Within DFT-PBEsol, BaTeP$_{2}$O$_{8}$ (No. 12) is found to have an average volume per atom of 14.9 Å³/atom.

Within HSE06+D3, C6H6IP (P21/m) is found to have a calculated electronic band gap of 3.64 eV.